Computed values

| formula | symmetry | system | theory | remark | result |
|---|---|---|---|---|---|
| α-quartz O₂Si | P3₂21, #154 | Sc on the Si site, charge +1, spin 1, about C1 symmetry, nucleus: O with 1 Si at 1.67 Å and 1 Sc at 2.18 Å, 2.9 Å from the atom with the most spin | HSE06 | a lower, rearranged state exists | isotropic hyperfine interaction with the oxygen-17 nucleus -24.7 MHz; axial component of the ¹⁷O hyperfine tensor, (A∥ − A_iso)/2 -63.8 MHz; nuclear quadrupole coupling constant of ¹⁷O -14.0 MHz; quadrupolar asymmetry parameter η_Q 0.55; local spin population from Voronoi analysis 0.843 electrons; spin-up minus spin-down s occupation in the atom's PAW sphere 0.012 electrons |
| beta-N₄Si₃ | - | Ti on the Si site adjacent to a N vacancy, charge -2, spin 1/2, on the N site with 3 Si at a mean 1.74 Å, about Cs symmetry, nucleus: Si with 4 N at 1.68 to 1.75 Å, 3.29 Å from the atom with the most spin | DD-PBE0 on HSE06 geometries | the isotropic part lacks core polarization | ²⁹Si Fermi contact term -26.1 MHz; anisotropic ²⁹Si hyperfine constant b (A∥ = a + 2b) -1.58 MHz |